Calculated properties

DFT (PBEsol) run on S diffusion along the (11-24)[1-100] symmetric tilt grain boundary in hcp Ru (remark: the same calculation in r2SCAN missed its lab check; may depend on the cell's width) finished: migration barrier of the pair of substitutional S and a vacancy on Ru sites (along [22-4-3]) = 1.56 eV